Simulation summary

crystal  space group  theory  remark  cell length c [angstrom]
caesium graphite (CsC8)  P6/mmm  GGA-PBEsol  doubtful  5.899